Cs3BaF5 in No. 10 by r2SCAN => volume per atom 26.3 Å³/atom
Ac3Pd4Bi in No. 174 by PBE => theoretical band gap 0.00 eV
Sr2TaMoO6 in I4/m by r2SCAN => maximum atomic magnetic moment μ_max 1.48 Bohr magnetons, J_s 0.00 T, E(lowest non-FM order) − E(FM) -115 meV per magnetic atom
pyrochroite Mn(OH)2 in P-3m1 by r²SCAN+U+rVV10 => total magnetic moment per atom 0.00 μ_B/atom
NaHSe in No. 9 by r2SCAN => average sound velocity v_m 0.99 km s⁻¹, fastest elastic wave speed in any crystal direction 3.54 km s⁻¹, lowest elastic wave velocity along any direction 0.36 km s⁻¹, polycrystalline acoustic impedance 5.9 MRayl, Cahill minimum thermal conductivity κ_min at 300 K 0.30 W/m·K
CsClO3 in No. 160 by r²SCAN+rVV10 => formation energy per atom -0.90 eV/atom; vs lab value: formation enthalpy -94.6 kcal/mol (298 K)
RbGe2Cl5 in No. 40 by r²SCAN+rVV10 => formation energy per atom -1.29 eV/atom
BaSnH3 in No. 12 by HSE06 => volume per atom 19.7 Å³/atom
Ni(CN)Cl in No. 71 by r2SCAN => volume per atom 17.6 Å³/atom
Zr2Mo3Ir in No. 194 by r2SCAN => formation energy per atom -0.36 eV/atom
PaON in No. 216 by r2SCAN => total magnetic moment per atom 0.00 μ_B/atom
Rb3AuSn2O3 in No. 164 by vdW-DF3-opt2 => mass density 5.24 g/cm³, E_compound − E_competing phases 26 meV atom⁻¹
hexagonal Na3P, start: r²SCAN by G0W0@r²SCAN => smallest direct quasiparticle gap from G0W0 on top of r2SCAN 1.57 eV, E_g,dir − E_g (G0W0 on r2SCAN) 0.00 eV
Cs2KFeF6 in Fm-3m, start: r²SCAN by G0W0@r²SCAN => r2SCAN+G0W0 band gap 6.59 eV, minimum direct quasiparticle gap within a single spin channel (G_0W_0, r²SCAN starting point) 8.39 eV, exchange splitting of the conduction band minimum from G0W0 on top of r2SCAN 2.18 eV, quasiparticle spin splitting of the VB edge in r²SCAN-based G_0W_0 1.80 eV
GeF2 in Pnma by r²SCAN+rVV10 => mass density 4.07 g/cm³, E_compound − E_competing phases 44 meV atom⁻¹, cohesive energy 4.12 eV/atom; vs lab value: GeF2 (P212121): cohesive energy 4.19 eV per atom (heats of formation); GeF2 (orthorhombic, P212121): density 3.64 g/cm³ (298 K)
KY2CuSe4 in Cmcm by HSE06 => theoretical band gap 1.68 eV